First-principles data

We ran r2SCAN+rVV10 on the etch step (*Ge)(*GeH)(*Si)Si(OH) + H2O(g) → (*Ge)(*GeH)Si(OH)2 + *SiH (H2O breaking the Si-Si back bond) on Si0.5Ge0.5(100)-(2×1), with one H on each dimer atom (at the Si that starts bonded to O at 1.66, Si at 2.36, Ge at 2.40 and Ge at 2.47 Å, whose 2.36 Å bond breaks, 1.22 nm² cell) (remark: its k-points omit Γ, so the gap may be too wide; one random arrangement of the alloy) and found that its E_HOMO − E_vac of the slab before reaction is -4.92 eV and its slab conduction band minimum (CBM) including surface states, relative to vacuum, before reaction is -3.29 eV.

We ran r2SCAN+rVV10 on the reaction SiCl3* + H* → SiCl2* + HCl(g) (elimination from an adsorbed fragment; the group's Cl leaves with the other site's H, and its Si atom bonds to that site) at two bonded surface atoms (Si-SiCl3 and Si-H) on otherwise H-covered Si(110) (1.25 nm² cell) (remark: its k-points omit Γ, so the gap may be too wide) and found that its E_HOMO − E_vac of the slab before the reaction step is -5.64 eV, its lowest unoccupied orbital energy of the unreacted slab on the vacuum scale is -3.57 eV and its energy of the slab's highest occupied state with respect to vacuum after reaction and desorption of any gaseous byproduct is -5.49 eV.

We ran r2SCAN+rVV10 on w-ZnO(10-10) (wurtzite) following HBr adsorption on the clean surface to θ = 1.5 nm⁻² (1.34 nm^2 surface supercell) and found that its valence band maximum of the slab relative to vacuum is -6.12 eV and its E_CBM − E_vac of the slab is -4.81 eV.

When the etch step (*O)Si(OH)3 + HCOOH(g) → *OH + Si(OCHO)(OH)3(g) (HCOOH breaking the last Si-O back bond; once the site has reacted with 2 H2O) on OH-terminated SiO₂(101) (α-cristobalite, single silanols, 4.9 OH nm⁻²) (supercell cross-section 1.63 nm²) is calculated with r2SCAN+rVV10, the E_HOMO − E_vac of the slab (after the step, any gaseous product desorbed) is -7.86 eV, the slab LUMO energy vs. vacuum after reaction, with any gas-phase product removed is -1.39 eV and the outward surface dipole change per cell from before to after the step, with any gas-phase product removed is 0.27 e Å.

We ran r2SCAN+rVV10 on hydroxylated monoclinic ZrO2(-111), with 4.5 bridging OH per nm², after adsorbing 1.5 HF per nm² (1.33 nm² cell) (remark: a rebuilt layer, which a real surface needn't reach) and found that its valence band maximum of the slab relative to vacuum is -6.59 eV and its E_CBM − E_vac of the slab is -2.21 eV.

We ran r2SCAN+rVV10 on the etch step HBr(g) → Br (on 1 Si) + H (on 1 N) (HBr splitting its H-Br bond, starting over Si and N) on bare β-Si3N4(10-10) (1.32 nm² cell) and found that its E_HOMO − E_vac of the slab before reaction is -5.13 eV, its slab conduction band minimum (CBM) including surface states, relative to vacuum, before reaction is -3.27 eV and its difference in outward supercell dipole between the transition state and the starting surface (TS minus surface) is 0.39 e Å.

We ran r2SCAN+rVV10 on the etch step *Mg + *OH + HF(g) → *Mg-F + H2O(g) (HF turning OH into H2O; once the site has reacted with 1 HF) on bare MgO(100) (1.41 nm² cell) and found that its E_HOMO − E_vac of the slab before reaction is -5.99 eV, its slab conduction band minimum (CBM) including surface states, relative to vacuum, before reaction is -1.85 eV, its E_HOMO − E_vac of the slab (after the step, any gaseous product desorbed) is -5.84 eV and its slab LUMO energy vs. vacuum after reaction, with any gas-phase product removed is -1.75 eV.

We ran r2SCAN+rVV10 on an inhibitor layer of bis(dimethylamino)dimethylsilane (bound by SiMe2(NMe2)2 + H* → SiC4H12N* + C2H7N) on amorphous HfO2 with 6.7 OH per nm² (1.19 nm² cell, 0.8 molecules per nm²) (remark: one patch of a glass that a learned potential made; sensitive to the site) and found that its highest occupied level of the slab relative to vacuum is -5.47 eV and its conduction-band edge of the slab with respect to the vacuum level is -1.17 eV.